{"formula": "tetragonal tantalum dioxyfluoride (TaO2F)", "sg": "No. 123", "case": "-0.75% uniaxial strain along [110]", "xc": "DFT (PBEsol)", "mean transverse strain [%]": 0.262}